[HSE06 on r2SCAN geometries] amorphous In-Ga-Zn oxide (In:Ga:Zn = 3:1:2), O atom (bonded to 1 In, 1 Ga and 1 Zn; 2.86 Å from the defect) at an O vacancy holding one H (charge -1; as H on metal; the missing O was bonded to 1 In and 3 Zn; nearest metals Zn at 1.7 Å, Zn at 1.9 Å, In at 2.0 Å, Zn at 2.1 Å and Zn at 3.3 Å) (remark: such values missed their lab check; a learned potential made the glass; it may ionize in a larger cell; metals trap two of the electrons, and in HSE06 such forms are almost never as stable as charge +1): ¹⁷O QCC (C_Q) = 5.75 MHz